{"compound": "Zr2Pt2Bi", "space_group": "P4/mbm", "method": "DFT-r2SCAN", "density of states at the Fermi level with spin-orbit coupling [per eV per atom]": 0.50}
{"compound": "Ca2ScPt4Al3", "space_group": "P-4m2, No. 115", "method": "DFT-r2SCAN", "density of states at the Fermi level with spin-orbit coupling [per eV per atom]": 0.55, "cohesive energy with SOC [eV atom⁻¹]": 5.03}
{"compound": "Mn2Pt5Si", "space_group": "Pbam, No. 55", "method": "DFT-r2SCAN", "density of states at the Fermi level with spin-orbit coupling [per eV per atom]": 0.19, "cohesive energy with SOC [eV atom⁻¹]": 5.24}
{"compound": "HfTiInC", "space_group": "P-3m1", "method": "DFT-r2SCAN", "density of states at the Fermi level with spin-orbit coupling [per eV per atom]": 0.27}
{"compound": "Ba10Bi4O3", "space_group": "I4/mmm, No. 139", "method": "r2SCAN+rVV10", "density of states at the Fermi level with spin-orbit coupling [per eV per atom]": 0.44}
{"compound": "MnPtSe4", "space_group": "C2/m", "method": "r2SCAN+rVV10", "density of states at the Fermi level with spin-orbit coupling [per eV per atom]": 0.13}
{"compound": "Ba2Ir5B4", "space_group": "Fmmm, No. 69", "method": "DFT-r2SCAN", "density of states at the Fermi level with spin-orbit coupling [per eV per atom]": 0.38}
{"compound": "NiIrCuGa", "space_group": "Pmmm, No. 47", "method": "DFT-r2SCAN", "density of states at the Fermi level with spin-orbit coupling [per eV per atom]": 0.68}
{"compound": "Pd2Pt4Cu", "space_group": "C2/m", "method": "DFT-r2SCAN", "density of states at the Fermi level with spin-orbit coupling [per eV per atom]": 1.20}
{"compound": "Hf2Pd4Cu3", "space_group": "C2/m, No. 12", "method": "DFT-r2SCAN", "density of states at the Fermi level with spin-orbit coupling [per eV per atom]": 0.43}
{"compound": "HfTi2Pt9", "space_group": "P4/mmm, No. 123", "method": "DFT-r2SCAN", "density of states at the Fermi level with spin-orbit coupling [per eV per atom]": 0.15, "cohesive energy with SOC [eV atom⁻¹]": 6.10}
{"compound": "SrCa2Pd6Pt3", "space_group": "R-3m, No. 166", "method": "DFT-r2SCAN", "density of states at the Fermi level with spin-orbit coupling [per eV per atom]": 0.67}
{"compound": "Ni2RhSn4", "space_group": "R-3m", "method": "DFT-r2SCAN", "density of states at the Fermi level with spin-orbit coupling [per eV per atom]": 0.37}
{"compound": "WIr2Zn2", "space_group": "Cmmm", "method": "DFT-r2SCAN", "density of states at the Fermi level with spin-orbit coupling [per eV per atom]": 0.41, "cohesive energy with SOC [eV atom⁻¹]": 4.90}
{"compound": "Ta4NiGa", "space_group": "P4/mcc, No. 124", "method": "DFT-r2SCAN", "density of states at the Fermi level with spin-orbit coupling [per eV per atom]": 0.49}
{"compound": "Ca2Pt8Si", "space_group": "Amm2, No. 38", "method": "DFT-r2SCAN", "density of states at the Fermi level with spin-orbit coupling [per eV per atom]": 0.46, "cohesive energy with SOC [eV atom⁻¹]": 5.29}